Computed values

HSE06 predicts that a (10-11)-oriented surface of trigonal Li2NbF6 in P-31m (film 12.5 angstroms in thickness) has an electronic DOS in a window of about ±0.2 eV centered on the Fermi energy of 0.515 states/eV per atom.
r2SCAN predicts that orthorhombic Cu5PdAu6In4 in Fmmm has a volume of 16.4 Å3/atom.
r2SCAN gives a neutral ruthenium antisite on the iron site in rhombohedral Mg2RuFeO6 in R3 (40 atoms per supercell) (remark: doubtful) a largest local magnetic moment (spin contribution) of 3.923 Bohr magnetons.
r2SCAN gives Cu substituting for In in AgInSe2 in R-3m (1 in 7) a lattice parameter a of 3.927 angstrom, a c of 19.76 angstrom, an average nearest-neighbor distance at the 6-coordinate dopant site of 2.638 angstrom and a change in average atomic volume of -2.537 %.
HISS gives a (101)-oriented surface of tetragonal TiNb4Mo5 in P4/mmm (film 12.5 angstroms in thickness) a computed band-gap energy of 0.00 eV.
SCAN+rVV10 predicts that tetragonal NiCuTe in P4/nmm has a computed band-gap energy of 0.00 eV.
PBEsol gives Lu substituting for Sn in kesterite Cu2ZnSnSe4 in I-4 (1 in 4) a ΔE_sub of -2.26 eV.
HSE06 predicts that a (100)-oriented surface of orthorhombic Cu2AlTeSe2 in Cmc2_1 (film 11.8 angstroms in thickness) has a workfunction of 5.88 eV.
r2SCAN gives Sb substituting for P in GaAl4P4As in I-4 (1 in 16) a ΔE_sub of 1.29 eV.
HLE17 gives ruthenium-site manganese in cubic RuPd7 in Fm-3m (site fraction 1/4) (remark: doubtful) a M_tot per cell of 10.48 Bohr magnetons.
PET-MAD-S 1.6 (machine-learned potential) predicts that hexagonal Pd6CdGa in P-6m2 has an E_form of -0.37 eV/atom.
MACE-MPA-0 (machine-learned potential) predicts that gallium-site cadmium (site 1 of 2) in orthorhombic Zn3Ga2Ge3N8 in Cmm2 (site fraction 1/4) has a ΔE_sub of 2.48 eV.